optB86b-vdW run on SrSnS2 (space group P21/m), (110) surface, 8.8 Å film finished: electron affinity = 2.97 eV
DFT (PBEsol) run on Ca3YZr2N6 (space group C2/m) finished: frequency of the lowest Γ-point optical mode (negative values denote imaginary frequencies) = 156.7 cm⁻¹
r2SCAN meta-GGA run on Ti4MoCo3(1 1 0) (space group P4/mmm), 10.7 Å thick film finished: γ_surf = 2.12 J m-2
GAM run on Y2Zr2N3(0 0 1) (space group C2/m), 11.1 Å thick film finished: electronic density of states near the Fermi level (within about 0.2 eV) = 0.645 states/eV per atom
LDA+U run on Ba3V2O8 (space group R-3m), P substituting for O (5-fold site), 12.5% P finished: total magnetic moment per cell = 1 μ_B, maximum site-projected spin moment = 0.326 μ_B
PBEsol+DMFT run on Ti8N4O (space group P-4m2), C at the N position (site 2 of 3), 1 out of 8 finished: maximum long-time d-shell magnetic moment in the paramagnetic phase = 0.165 μ_B, largest instantaneous d-electron local moment = 1.587 μ_B
r2SCAN+D3(BJ) run on K3Cl2I (space group P-3m1) finished: ΔEf = -2.16 eV atom⁻¹
DFT-LDA run on InAl5N5As (space group P3m1), neutral Al vacancy (site 4 of 5), 36-atom cell finished: electronic density of states near the Fermi level (within about 0.4 eV) = 0.084 states/eV per atom
DFT (PBEsol) run on BaPdP(1 0 0) (space group I41md), 10.9 Å thick film finished: theoretical band gap = 0.00 eV
r2SCAN meta-GGA run on TaRuNi4 (space group F-43m), Co at the Ru position, 1 out of 4 finished: lattice parameter a = 6.588 Å, average distance from the dopant site to its 16 nearest neighbors = 2.757 Å, volume change per atom = -0.488 %
r2SCAN meta-GGA run on SrRh2Ga2(1 0 0) (space group I4/mmm), 4.3 Å thick film finished: work function φ = 3.76 eV
HSE06 hybrid DFT run on MgZr(1 1 0) (space group P4/nmm), 10.8 Å thick film finished: work function φ = 3.48 eV